First-principles data

Q: What does HSE06 give for Pt3SbP5 (P3, #143)?
A: The mean atomic volume is 17 Å³ per atom.